Simulation summary

Crystal & Space group & Functional & Result \\
\hline
monoclinic MgSc$_2$In & C2/m, No. 12 & DFT-HSE06 & N(E) within ~0.4 eV of E$_F$ 0.578 states/eV per atom \\
tetragonal LaIn$_2$Al$_2$ & I4/mmm, No. 139 & DFT-r2SCAN & N(E) within ~0.4 eV of E$_F$ 0.471 states/eV per atom; maximum zone-centre vibrational frequency of the computational cell 248.0 1/cm \\
orthorhombic TiNbWAl$_9$ & Fmm2, No. 42 & rev-vdW-DF2 & N(E) within ~0.4 eV of E$_F$ 0.236 states/eV per atom \\
rhombohedral Mo$_3$Si$_4$C$_7$ & R3m, No. 160 & DFT-PBEsol & N(E) within ~0.4 eV of E$_F$ 0.365 states/eV per atom \\
tetragonal BaSr$_2$MgO & P4/mmm, No. 123 & DFT-PBEsol & N(E) within ~0.4 eV of E$_F$ 0.690 states/eV per atom; G$_H$ 20.23 GPa; Young's modulus (Voigt–Reuss–Hill average) 50.19 GPa; maximum zone-centre vibrational frequency of the computational cell 200.2 1/cm; isotropic Poisson ratio (VRH) 0.241; longitudinal wave speed c$_L$ in a polycrystal 3.913 km s⁻¹ \\
Ta2WAl9 & Fmmm & r2SCAN-L & N(E) within ~0.4 eV of E$_F$ 0.314 states/eV per atom \\
Ti4Ta4CrMo & P-1 & DFT-PBEsol & N(E) within ~0.4 eV of E$_F$ 1.279 states/eV per atom; G$_H$ 55.66 GPa; Young's modulus (Voigt–Reuss–Hill average) 150.6 GPa; maximum zone-centre vibrational frequency of the computational cell 250.8 1/cm; ΔE$_{mix}$ vs. C2/m Ti$_2$Ta$_2$Mo and C2/m Ti$_2$Ta$_2$Cr 5.293 meV per atom; isotropic Poisson ratio (VRH) 0.353 \\
orthorhombic SnGeC & F222, No. 22 & SCAN & N(E) within ~0.4 eV of E$_F$ 0.339 states/eV per atom \\